r2SCAN meta-GGA run on 4H-carborundum, Cl-Ti pair (Cl_{C}–Ti_{Si}), lowest-energy structure taken separately for each charge (remark: the spin is unsure; not checked against measurements) finished: relaxation volume (charge +1, Fermi level at the valence band top) = 16.8 Å³, relaxation volume (charge +1, Fermi level at the conduction band bottom) = 17.1 Å³, slope of the formation energy with tensile biaxial strain in the (001) plane (charge +1, Fermi level at the valence band top) = -596 meV/%, slope of the formation energy with tensile strain under uniaxial stress along [100] (charge +1, Fermi level at the valence band top, minimum over orientations) = -249 meV/%, slope of the formation energy with tensile strain under uniaxial stress along [100] (charge +1, Fermi level at the valence band top, maximum over orientations) = -218 meV/%
DD-r²SCAN run on wurtzite gallium mononitride (P6_3mc, No. 186), As-Be pair (As_{N}–Be_{Ga}), lowest-energy structure taken separately for each charge (remark: not checked against measurements) finished: relaxation volume (charge -1, Fermi level at the valence band top) = 9.8 Å³, relaxation volume (charge -1, Fermi level at the conduction band bottom) = 3.8 Å³, slope of the formation energy with tensile biaxial strain in the (001) plane (charge -1, Fermi level at the valence band top) = -166 meV/%, slope of the formation energy with tensile strain under uniaxial stress along [100] (charge -1, Fermi level at the valence band top, minimum over orientations) = -68 meV/%, slope of the formation energy with tensile strain under uniaxial stress along [100] (charge -1, Fermi level at the valence band top, maximum over orientations) = -32 meV/%
DD-r²SCAN run on zircon-type ZrSiO4, F-P pair (F_{O}–P_{Si}), lowest-energy structure taken separately for each charge (remark: the pair may not be bound; not checked against measurements) finished: relaxation volume (charge +2, Fermi level at the valence band top) = 1.2 Å³, relaxation volume (charge +2, Fermi level at the conduction band bottom) = 9.8 Å³, slope of the formation energy with tensile biaxial strain in the (001) plane (charge +2, Fermi level at the valence band top) = -45 meV/%, slope of the formation energy with tensile strain under uniaxial stress along [100] (charge +2, Fermi level at the valence band top, minimum over orientations) = -48 meV/%, slope of the formation energy with tensile strain under uniaxial stress along [100] (charge +2, Fermi level at the valence band top, maximum over orientations) = 5 meV/%
r2SCAN meta-GGA run on cubic diindium trioxide, Al-Si pair (Al_{In}–Si_{In}), lowest-energy structure taken separately for each charge (remark: not checked against measurements) finished: relaxation volume (charge +1, Fermi level at the valence band top) = -18.3 Å³, relaxation volume (charge +1, Fermi level at the conduction band bottom) = -12.9 Å³, slope of the formation energy with tensile biaxial strain in the (001) plane (charge +1, Fermi level at the valence band top, minimum over orientations) = 127 meV/%, slope of the formation energy with tensile biaxial strain in the (001) plane (charge +1, Fermi level at the valence band top, maximum over orientations) = 281 meV/%, slope of the formation energy with tensile strain under uniaxial stress along [110] (charge +1, Fermi level at the valence band top, minimum over orientations) = -17 meV/%, slope of the formation energy with tensile strain under uniaxial stress along [110] (charge +1, Fermi level at the valence band top, maximum over orientations) = 135 meV/%
DD-r²SCAN run on cubic yttrium sesquioxide (Ia-3, No. 206), Al-vacancy pair (Al_{Y}–V_{O}), lowest-energy structure taken separately for each charge (remark: not checked against measurements) finished: relaxation volume (charge +1, Fermi level at the valence band top) = -14.5 Å³, relaxation volume (charge +1, Fermi level at the conduction band bottom) = -9.8 Å³
r2SCAN meta-GGA run on cubic Sc2O3 (Ia-3), F on O's site next to F on O's site, in its lowest form at each charge (remark: not checked against measurements) finished: relaxation volume (charge 0) = 5.1 Å³, slope of the formation energy with tensile biaxial strain in the (001) plane (charge 0, minimum over orientations) = -90 meV/%, slope of the formation energy with tensile biaxial strain in the (001) plane (charge 0, maximum over orientations) = -20 meV/%, slope of the formation energy with tensile strain under uniaxial stress along [110] (charge 0, minimum over orientations) = -55 meV/%, slope of the formation energy with tensile strain under uniaxial stress along [110] (charge 0, maximum over orientations) = -8 meV/%
r2SCAN meta-GGA run on hafnium(IV) oxide (Pca2_1, No. 29), C-Sr pair (C_{O}–Sr_{Hf}), lowest-energy structure taken separately for each charge (remark: not checked against measurements) finished: relaxation volume (charge -1, Fermi level at the valence band top) = 16.8 Å³, relaxation volume (charge -1, Fermi level at the conduction band bottom) = 15.1 Å³
HSE06 hybrid DFT run on wurtzite zinc monoxide, Cu-Sn pair (Cu_{Zn}–Sn_{Zn}), lowest-energy structure taken separately for each charge (remark: not checked against measurements) finished: relaxation volume (charge +1, Fermi level at the valence band top) = 12.5 Å³, relaxation volume (charge +1, Fermi level at the conduction band bottom) = 15.1 Å³, slope of the formation energy with tensile biaxial strain in the (001) plane (charge +1, Fermi level at the valence band top) = -216 meV/%, slope of the formation energy with tensile strain under uniaxial stress along [100] (charge +1, Fermi level at the valence band top, minimum over orientations) = -74 meV/%, slope of the formation energy with tensile strain under uniaxial stress along [100] (charge +1, Fermi level at the valence band top, maximum over orientations) = -54 meV/%
r2SCAN meta-GGA run on ordered Hf0.5Zr0.5O2 (Pc, No. 7), F-Ta pair (F_{O}–Ta_{Hf}), ordered alloy, lowest-energy configuration for each charge state (remark: the pair may not be bound; not checked against measurements) finished: relaxation volume (charge +2, Fermi level at the valence band top) = -1.2 Å³, relaxation volume (charge +2, Fermi level at the conduction band bottom) = 3.0 Å³, slope of the formation energy with tensile biaxial strain in the (001) plane (charge +2, Fermi level at the valence band top) = 1 meV/%, slope of the formation energy with tensile strain under uniaxial stress along [100] (charge +2, Fermi level at the valence band top) = -54 meV/%
r2SCAN meta-GGA run on alpha-quartz silicon(IV) oxide, Ge-Cu pair (Ge_{Si}–Cu_{i}), lowest-energy structure taken separately for each charge (remark: not checked against measurements) finished: relaxation volume (charge +2, Fermi level at the valence band top) = 3.7 Å³, relaxation volume (charge +2, Fermi level at the conduction band bottom) = 33.5 Å³
r2SCAN meta-GGA run on MoN (Pnma), F migration by the interstitial mechanism, at the highest saddle for diffusion along [010], F next to 2 Mo and 2 N (remark: rough, from a coarse k-mesh) finished: relaxation volume = 15.1 Å³
r2SCAN meta-GGA run on TiAlN2 (I41/amd), interstitial C, most stable site, C takes a site of N and pushes that atom out, C next to 1 N, host N displaced off the lattice sites (remark: rough, from a coarse k-mesh) finished: relaxation volume = 12.2 Å³
DD-r²SCAN run on β-trisilicon tetranitride, C-C pair (C_{Si}–C_{Si}), lowest-energy structure taken separately for each charge (remark: the pair may not be bound; not checked against measurements) finished: relaxation volume (charge 0) = -9.7 Å³, slope of the formation energy with tensile biaxial strain in the (001) plane (charge 0) = 194 meV/%, slope of the formation energy with tensile strain under uniaxial stress along [100] (charge 0, minimum over orientations) = 12 meV/%, slope of the formation energy with tensile strain under uniaxial stress along [100] (charge 0, maximum over orientations) = 127 meV/%
DFT (PBEsol) run on MgO (Fm-3m), interstitial Sn, in the lowest form on its migration path (remark: not checked against measurements) finished: relaxation volume (charge +4, Fermi level at the valence band top) = 38.9 Å³, relaxation volume (charge +4, Fermi level at the conduction band bottom) = 78.0 Å³
DD-r²SCAN run on corundum (aluminum(III) oxide), Ca-H pair (Ca_{Al}–H_{i}), lowest-energy structure taken separately for each charge (remark: not checked against measurements) finished: relaxation volume (charge +2, Fermi level at the valence band top) = 16.9 Å³, relaxation volume (charge +2, Fermi level at the conduction band bottom) = 33.0 Å³
r2SCAN meta-GGA run on C (Fd-3m), Sb on C's site next to a vacancy of C, in the lowest form on its migration path (remark: depends on the cell's size; this method missed its lab check) finished: relaxation volume (charge -1, Fermi level at the valence band top) = 10.9 Å³, relaxation volume (charge -1, Fermi level at the conduction band bottom) = 10.1 Å³
r2SCAN meta-GGA run on monoclinic ZrO2 (P21/c), Sr on Zr's site next to a vacancy of O, in its lowest form at each charge (remark: not checked against measurements) finished: relaxation volume (charge -1, Fermi level at the valence band top) = 8.2 Å³, relaxation volume (charge -1, Fermi level at the conduction band bottom) = 8.1 Å³
DD-r²SCAN run on rutile tin(IV) oxide, Ta-Zn pair (Ta_{Sn}–Zn_{Sn}), lowest-energy structure taken separately for each charge (remark: not checked against measurements) finished: relaxation volume (charge 0) = 0.4 Å³
DD-r²SCAN run on zinc telluride (F-43m, No. 216), Cu substitutional on Zn (Cu_{Zn}), lowest-energy structure taken separately for each charge (remark: not checked against measurements) finished: relaxation volume (charge -1, Fermi level at the valence band top) = -8.3 Å³, relaxation volume (charge -1, Fermi level at the conduction band bottom) = -25.2 Å³, slope of the formation energy with tensile biaxial strain in the (001) plane (charge -1, Fermi level at the valence band top) = 24 meV/%, slope of the formation energy with tensile strain under uniaxial stress along [110] (charge -1, Fermi level at the valence band top) = 12 meV/%
r2SCAN meta-GGA run on niobium disilicide (P6_222, No. 180), carbon trapped by the silicon vacancy, nearest neighbors of C: 3 Si (remark: rough, from a coarse k-mesh) finished: relaxation volume = -0.7 Å³
r2SCAN meta-GGA run on Cu3Al (Pmmn), C at a vacancy of Cu near Cu on Al's site, with the a axis shorter than b (remark: another form has nearly the same energy) finished: relaxation volume (192-site supercell) = 1.5 Å³, distance from the defect atom to the nearest Cu atom = 1.88 Å, Bader charge of the C defect atom = -1.39 e
r2SCAN meta-GGA run on TaN (P-6m2), Cl migration by the interstitial mechanism, at rest Cl takes a site of N and pushes that atom out, at the highest saddle for diffusion in three dimensions, Cl next to 1 N, host N displaced off the lattice sites (remark: rough, from a coarse k-mesh) finished: relaxation volume = 19.4 Å³
DD-r²SCAN run on cubic gallium monoarsenide, Ag interstitial (Ag_{i}), lowest-energy structure taken separately for each charge finished: relaxation volume (charge +1, Fermi level at the valence band top) = 17.8 Å³, relaxation volume (charge +1, Fermi level at the conduction band bottom) = 36.1 Å³, slope of the formation energy with tensile biaxial strain in the (001) plane (charge +1, Fermi level at the valence band top) = -95 meV/%, slope of the formation energy with tensile strain under uniaxial stress along [110] (charge +1, Fermi level at the valence band top) = -47 meV/%
r2SCAN meta-GGA run on diamond cubic elemental silicon (Fd-3m, No. 227), Bi-vacancy pair (Bi_{Si}–V_{Si}), lowest-energy structure taken separately for each charge (remark: the spin is unsure) finished: relaxation volume (charge +1, Fermi level at the valence band top) = 1.7 Å³, relaxation volume (charge +1, Fermi level at the conduction band bottom) = -1.1 Å³, slope of the formation energy with tensile biaxial strain in the (001) plane (charge +1, Fermi level at the valence band top, minimum over orientations) = -15 meV/%, slope of the formation energy with tensile biaxial strain in the (001) plane (charge +1, Fermi level at the valence band top, maximum over orientations) = -9 meV/%, slope of the formation energy with tensile strain under uniaxial stress along [110] (charge +1, Fermi level at the valence band top, minimum over orientations) = -63 meV/%, slope of the formation energy with tensile strain under uniaxial stress along [110] (charge +1, Fermi level at the valence band top, maximum over orientations) = 54 meV/%